DFT results

DFT-PBE run on Al2Co3Ti in Pmma finished: a = 5.787 Å, unit-cell parameter b = 2.917 Å, cell length c = 8.646 Å, ρ = 6.340 g cm⁻³, ⟨d_NN⟩ = 2.499 Å, mean separation ⟨d⟩ between titanium and its 8 closest neighbors = 2.506 Å
DFT-PBEsol run on LaRhGe3 in Fmm2, under +1.2% of biaxial strain in the (110) plane (on the ordered crystal's own axes) finished: a = 6.160 Å, unit-cell parameter b = 6.295 Å, cell length c = 10.14 Å
DFT-PBE run on SnSi2Ge3 in I-4m2 finished: a = 4.100 Å, cell length c = 17.44 Å, ρ = 4.450 g cm⁻³, ⟨d_NN⟩ = 2.485 Å, smallest separation between two non-hydrogen atoms = 2.456 Å
DFT-PBEsol run on MnP-type PtSi, Ge atom occupying a Si lattice site (Ge_Si), with 12.5% germanium finished: a = 5.601 Å, unit-cell parameter b = 3.622 Å, cell length c = 5.935 Å, average distance from the dopant site to its 8 nearest neighbors = 2.650 Å, relative change in mean atomic volume = 1.086 %
DFT-PBEsol run on K3SbTe4 in I-43m, As atom occupying a Te lattice site (As_Te), 1-in-16 replacement finished: a = 8.363 Å, mean dopant–nearest-neighbour distance = 2.558 Å, relative change in mean atomic volume = -1.352 %
DFT-PBEsol run on MgCsF3 in Pm-3m finished: a = 4.174 Å, ρ = 4.892 g cm⁻³, ⟨d_NN⟩ = 2.260 Å, mean separation ⟨d⟩ between cesium and its 12 closest neighbors = 2.951 Å
DFT-PBE run on AlCuPt2 in P4/mmm, Ag atom occupying a Cu lattice site (Ag_Cu), with 25% silver finished: a = 4.014 Å, cell length c = 3.592 Å, average distance from the dopant site to its 12 nearest neighbors = 2.782 Å, relative change in mean atomic volume = 2.521 %
DFT-PBE run on GeSi3 in Pm, P substituting for Si (site 2 of 9), 1 in 18 finished: a = 6.776 Å, unit-cell parameter b = 3.911 Å, cell length c = 9.512 Å, average distance from the dopant site to its 4 nearest neighbors = 2.392 Å, relative change in mean atomic volume = -0.695 %
DFT-PBEsol run on V3TiO8 in C2/m finished: a = 9.101 Å, unit-cell parameter b = 5.681 Å, cell length c = 4.552 Å
DFT-PBE run on AlGa3N3As in P3m1, O atom occupying a N lattice site (O_N) (site 3 of 3), 1-in-12 replacement finished: a = 3.411 Å, cell length c = 11.38 Å, average distance from the dopant site to its 4 nearest neighbors = 2.066 Å, relative change in mean atomic volume = 1.290 %
DFT-PBEsol run on Sn2CGe in R3m finished: a = 3.902 Å, cell length c = 19.82 Å
DFT-PBE run on Sc2PBr3 in P4/mmm finished: a = 5.374 Å, cell length c = 5.317 Å
DFT-PBEsol run on PdCoSi in P-62m finished: a = 5.951 Å, cell length c = 3.589 Å
DFT-PBEsol run on InGaAlAs3 in P3m1, Si substituting for As (next to 1 Ga and 3 In), 1 in 12 finished: a = 4.092 Å, cell length c = 10.14 Å, average distance from the dopant site to its 4 nearest neighbors = 2.498 Å, relative change in mean atomic volume = -0.465 %
DFT-r2SCAN run on PtNiAl3 in P3m1 finished: a = 4.112 Å, cell length c = 5.043 Å, ρ = 7.528 g cm⁻³, ⟨d_NN⟩ = 2.471 Å, minimum nearest-neighbour distance = 2.445 Å
DFT-PBE run on MoP2 in P63/mmc, Nb substituting for Mo, 1 in 8 finished: a = 3.365 Å, cell length c = 10.20 Å, average distance from the dopant site to its 6 nearest neighbors = 2.467 Å, relative change in mean atomic volume = 0.562 %
DFT-PBE run on R8 Ge, biaxially strained by +1% in the (0001) plane finished: a = 10.12 Å, cell length c = 5.932 Å
DFT-PBE run on In2NAs in Pmn21, S substituting for As, under +2.4% of biaxial strain in the (001) plane (on the ordered crystal's own axes), 25% S finished: a = 3.961 Å, unit-cell parameter b = 7.225 Å, cell length c = 6.226 Å, average distance from the dopant site to its 4 nearest neighbors = 2.683 Å, relative change in mean atomic volume = -0.263 %
DFT-PBEsol run on AlGa2As3 in Imm2, biaxially strained by +0.75% in the (001) plane finished: a = 4.044 Å, unit-cell parameter b = 12.12 Å
DFT-PBEsol run on In2ZnTe4 in C2 finished: a = 8.635 Å, unit-cell parameter b = 12.29 Å, cell length c = 6.110 Å, ρ = 5.828 g cm⁻³, ⟨d_NN⟩ = 2.696 Å, mean separation ⟨d⟩ between indium and its 4 closest neighbors = 2.810 Å [expt.: In2ZnTe4 (defect chalcopyrite, I-4): density 5.83 g/cm³]
DFT-PBEsol run on AlGaS3 in R-3, Si atom occupying a Ga lattice site (Si_Ga), with 25% silicon finished: a = 6.052 Å, cell length c = 16.46 Å, average distance from the dopant site to its 6 nearest neighbors = 2.408 Å, relative change in mean atomic volume = -0.562 %
DFT-PBEsol run on GaS, Bi substituting for S in a sheet, 1 in 18 finished: a = 3.599 Å, thickness d from the bottommost to the topmost atom = 5.418 Å, average distance from the dopant site to its 3 nearest neighbors = 2.743 Å, relative change in area per atom = 0.625 %
DFT-r2SCAN run on Zn2Th3La in Fmm2 finished: a = 5.438 Å, unit-cell parameter b = 10.93 Å, cell length c = 10.99 Å
PBE+D3(BJ) run on W3MoS4Se4 in P-6m2 finished: a = 3.213 Å, cell length c = 24.85 Å
DFT-r2SCAN run on ordered Mg2Sn0.5Si0.5O4 in F-43m finished: a = 8.339 Å
DFT-r2SCAN run on AlSc3YN5 in Cm, C atom occupying a N lattice site (C_N) (next to 4 Sc and 2 Y), 1-in-15 replacement finished: a = 10.60 Å, unit-cell parameter b = 3.207 Å, cell length c = 7.875 Å, average distance from the dopant site to its 6 nearest neighbors = 2.321 Å, relative change in mean atomic volume = 0.805 %
DFT-PBEsol run on ordered Ge2.5Si0.5N4 in R-3m, Al atom occupying a Ge lattice site (Al_Ge) (4-fold site), 1-in-10 replacement finished: a = 5.758 Å, cell length c = 14.16 Å, average distance from the dopant site to its 4 nearest neighbors = 1.897 Å, relative change in mean atomic volume = 0.207 %
DFT-PBE run on IrRu3O8 in Pmmm, N atom occupying an O lattice site (N_O) (site 2 of 4), with 12.5% nitrogen finished: a = 3.123 Å, unit-cell parameter b = 6.416 Å, cell length c = 6.415 Å, average distance from the dopant site to its 3 nearest neighbors = 1.934 Å, relative change in mean atomic volume = -0.015 %
DFT-PBE run on RuTaN in P4/nmm, C atom occupying a N lattice site (C_N), 1-in-8 replacement finished: a = 3.035 Å, cell length c = 7.931 Å, average distance from the dopant site to its 6 nearest neighbors = 2.146 Å, relative change in mean atomic volume = 0.134 %
DFT-r2SCAN run on Al3CuNiPt in R3m, Zn atom occupying an Al lattice site (Zn_Al) (next to 3 Al, 3 Cu, 3 Ni and 1 Pt), 1-in-12 replacement finished: a = 4.023 Å, cell length c = 20.23 Å, average distance from the dopant site to its 10 nearest neighbors = 2.693 Å, relative change in mean atomic volume = -0.134 %
DFT-PBEsol run on ordered Hf0.6Zr0.4N in C2/m, O atom occupying a N lattice site (O_N) (site 3 of 3), with 10% oxygen finished: a = 10.62 Å, unit-cell parameter b = 3.195 Å, cell length c = 7.825 Å, average distance from the dopant site to its 6 nearest neighbors = 2.325 Å, relative change in mean atomic volume = 0.117 %
PBE+D3(BJ) run on Sn3S4Se2 in C2/m finished: a = 13.51 Å, unit-cell parameter b = 3.725 Å, cell length c = 8.687 Å, ρ = 5.023 g cm⁻³, ⟨d_NN⟩ = 2.602 Å, β angle of the conventional unit cell = 103.8 degrees